First-principles data

Formula, Symmetry, System, Method, Result
Li₂NiSn, No. 216, -, r²SCAN, bulk modulus 70 GPa
LiMnRh₄Al₆, No. 164, "double counting: fixed, bands: pbesol, kelvin: 600", "PBEsol+DMFT at 600 K with a fixed double counting, paramagnetic", paramagnet's gap by DMFT 0.0 eV; paramagnet's largest lasting local moment along one axis by DMFT 2.66 μB; largest instantaneous local moment along one axis by DMFT 2.99 μB
RbLiCl2, P3121, -, r²SCAN, calculated band gap 5.8 eV
Co2O(SO4), C2/m, -, r²SCAN, volume 11 Å³/atom